HSE06 run on CdBeS2 (Pna21), vacant Be site (remark: further charges may be stable) finished: transition level (0/2+) above E_v = 0.79 eV, transition level (0/2+) below E_c = 2.80 eV, transition level (2-/0) above E_v = 1.44 eV, transition level (2-/0) below E_c = 2.16 eV
HSE06 run on PtP2S6 (C2), S-site Cl, Wyck. 4c, x/a = 0.24, y/b = -0.0, z/c = 0.76 finished: donor level (0/+) above E_v = 0.61 eV, donor level (0/+) below E_c = 1.30 eV, acceptor level (-/0) above E_v = 1.75 eV, acceptor level (-/0) below E_c = 0.16 eV
r2SCAN with HSE06 band edges run on V2O3(SeO4)2 (C2/c), vacant O site, 8f lattice site located at 0.15, 0.12, 0.91 (remark: further charges may be stable) finished: transition level (0/2+) above E_v = 2.00 eV, transition level (0/2+) below E_c = 1.74 eV
HSE06 run on Li8TaNb7O24 (R3), O-site F, Wyckoff position 9b at (0.02, 0.67, 0.22) (remark: further charges may be stable) finished: donor level (0/+) above E_v = 4.28 eV, donor level (0/+) below E_c = 0.85 eV
r2SCAN with HSE06 band edges run on stannite CuZn2InS4, vacant S site (remark: further charges may be stable) finished: transition level (0/2+) above E_v = 0.53 eV, transition level (0/2+) below E_c = 1.51 eV
HSE06 run on ordered Mg0.5Cd0.5Te (P-4m2), Te-on-Cd antisite defect (remark: further charges may be stable) finished: double donor level (+/2+) above E_v = 0.31 eV, double donor level (+/2+) below E_c = 2.05 eV, donor level (0/+) above E_v = 0.64 eV, donor level (0/+) below E_c = 1.72 eV, transition level (2-/0) above E_v = 1.71 eV, transition level (2-/0) below E_c = 0.65 eV
HSE06 run on bixbyite indium(III) oxide, vacant In site adjacent to interstitial F (remark: v_In–F_i(-2) can rearrange into a lower defect; the host may rearrange around v_In–F_i(-2); v_In–F_i(-4) may not be converged; v_In–F_i can rearrange into a lower defect; at or just beyond a band edge in HSE06) finished: transition level (4-/2-) above E_v = 2.68 eV, transition level (4-/2-) below E_c = -0.07 eV
r2SCAN with HSE06 band edges run on BiMgVO5 (P21/c), Mg-site Al (remark: further charges may be stable) finished: donor level (0/+) above E_v = 3.26 eV, donor level (0/+) below E_c = 1.14 eV
r2SCAN with HSE06 band edges run on Ag10Si3S11 (P-1), interstitial S (remark: further charges may be stable) finished: transition level (2-/0) above E_v = 1.96 eV, transition level (2-/0) below E_c = 0.05 eV
r²SCAN run on silicon, substitutional C atom adjacent to interstitial Co finished: donor level (0/+) above E_v = -0.04 eV
DD-RSH-CAM run on β-PbO (Pbcm), F on O's site (remark: further charges may be stable) finished: transition level (-/+) above E_v = 3.35 eV, transition level (-/+) below E_c = 0.03 eV
HSE06 run on Ag3AsS4 (Pmn21), S on As's site finished: donor level (0/+) above E_v = 0.99 eV, donor level (0/+) below E_c = 0.58 eV, acceptor level (-/0) above E_v = 1.09 eV, acceptor level (-/0) below E_c = 0.48 eV